At the PBE level, A-type Sc$_{2}$O$_{3}$ (remark: doubtful: it includes the strain energy of another functional's geometry) shows an E$_{form}$ of -3.50 eV atom⁻¹. When Sc2O3 (Ia-3) is measured, the formation enthalpy is -1908.7 kJ/mol (298 K).

According to PET-OMAD-S (machine-learned potential), hexagonal TiMo$_{3}$N$_{4}$ (P-6m2, no. 187) has an E$_{form}$ of -0.91 eV atom⁻¹.

According to SevenNet-l3i5 (machine-learned potential), substitutional aluminum on the gallium site (next to 4 Sb) in triclinic In$_{2}$Ga$_{2}$AsSb$_{3}$ (P1, no. 1) (1 out of 8) has a substitutional energy of -0.06 eV.

According to RPBE, tetragonal HfZrO$_{4}$(110) (I4$_{1}$/a, no. 88) (thickness t = 5.4 Å) has an ionisation energy of 5.01 eV.

According to HSE06, monoclinic GeSiN$_{2}$O(010) (Cm, no. 8) (thickness t = 9.0 Å) has a computed VBM–CBM gap of 3.20 eV.

At the PBE level, monoclinic ScGaAl$_{2}$SiO$_{8}$ (Cm, no. 8) shows an effective mass of electrons of 0.43 m₀.

At the PBE level, orthorhombic Fe$_{3}$Ni$_{2}$(001) (Immm, no. 71) (thickness t = 13.3 Å) shows a surface energy σ of 2.19 J/m^2.

At the PBEsol level, a neutral tin monovacancy (site 1 of 3) in trigonal SnGe (P3m1, no. 156) (24 atoms/cell) shows a D(E) averaged from about 0.4 eV below to about 0.4 eV above E$_{F}$ of 0.260 states/eV per atom.

At the rev-vdW-DF2 level, trigonal NbMoSSe$_{3}$ (P3m1, no. 156) (remark: doubtful) shows a D(E) averaged from about 0.4 eV below to about 0.4 eV above E$_{F}$ of 0.418 states/eV per atom.

According to PBE, cubic Mg$_{3}$CuO$_{4}$ (Pm-3m, no. 221) has a D(E) averaged from about 0.4 eV below to about 0.4 eV above E$_{F}$ of 0.178 states/eV per atom.

At the RPBE level, orthorhombic TiGeO$_{4}$ (Cmmm, no. 65) (remark: doubtful: it includes the strain energy of another functional's geometry) shows an E$_{form}$ of -2.08 eV atom⁻¹.

According to PBEsol, an isolated sheet of MoTe$_{2}$ has an electron affinity χ of 3.74 eV.